Simulation summary

compound  system  method  remark  result
clean strained Si(001)-(2×1), ε_∥ = −3.0%  reaction SiH2Cl2(g) → SiH2Cl* + Cl* (dissociative adsorption; the two halves go to the two atoms of one dimer) at whichever two nearby dimer atoms give the lowest path (bare Si and bare Si), lateral cell area of 2.22 nm²  r2SCAN+rVV10  this method missed its lab check on barriers  activation energy with respect to the adsorbed reactant 0.11 eV; apparent activation energy (TS relative to the separated reactants) -0.35 eV; activation energy of the reverse reaction 1.93 eV; ΔE‡_overall, largest rise from any state to a subsequent one 0.11 eV
SiO2(101) surface in the α-cristobalite phase with a silanol number of 4.9 OH/nm² (single silanols)  etch step (*O)3SiBr + HCl(g) → (*O)2SiBrCl + *OH (HCl breaking the Si-O back bond), 1.63 nm² slab model  rev-vdW-DF2//r2SCAN+rVV10  r2SCAN+rVV10 missed its lab check on barriers  reaction barrier measured from the adsorbed initial state 1.62 eV; E(TS) − E(separated reactants) 1.30 eV; reverse barrier height 0.37 eV